Calculated properties

NiPt2Cu in Pmmm | DFT-PBEsol | formation energy: -0.09 eV atom⁻¹